First-principles data

When an oxygen vacancy adjacent to nitrogen at the oxygen position in beta-gallium oxide (3-fold Ga-coordinated O site (mean distance 1.91 Å) and 4-fold Ga-coordinated O site (mean distance 2.01 Å), total magnetic moment 1 μB for q = 0 and 0 μB for q = -1, metastable configuration for q = -1) is calculated with r²SCAN (remark: one charge is never the lowest (negative U); the host also self-traps holes; such barriers missed their lab check, and real ones can be far lower), the classical h⁺ capture barrier (CCD curve crossing, q$_{initial}$ = -1) is 0.46 eV and the nonradiative hole capture barrier in the Marcus approximation, charge state -1 before capture is 0.43 eV.